Within r2SCAN on HSE06 geometries, an O–H defect pair (O$_{i}$–H$_{i}$) in α-Al$_2$O$_3$ (space group R-3c) (charge 0, spin 1/2, about C1 symmetry, nucleus: Al with 6 O at 1.84 to 2.06 Å, 1.89 Å from the atom with the most spin) (remark: this charge is never the stable one; the sign means little, as η is near 1) is found to have a quadrupole coupling constant C$_Q$(²⁷Al) of -5.30 MHz.
Within PBEsol on HSE06 geometries, a P substitutional on N (P$_{N}$) in wurtzite AlN (charge +3, spin 1/2, about C1 symmetry, nucleus: Al with 4 N at 1.87 to 1.91 Å, 4.98 Å from the atom with the most spin) (remark: a lower, rearranged state exists; the sign means little, as η is near 1) is found to have a quadrupole coupling constant C$_Q$(²⁷Al) of 3.34 MHz.